At the GGA-PBEsol level, C-site Br (Br_C) in 4H-SiC (4H host, defect with net charge +3 on the hexagonal carbon lattice site) (remark: from a small supercell, whose images affect the defect strongly) shows a Br-Si bond length (3 nearest Si atoms) of 2.31 Å, a Br–Si stretching force constant for the 3 nearest Si neighbors of 6.4 eV/Å², a separation between bromine and its 4th closest neighboring silicon atom of 2.34 Å and a Br–Si stretching force constant for the 4th nearest Si atom of 5.6 eV/Å².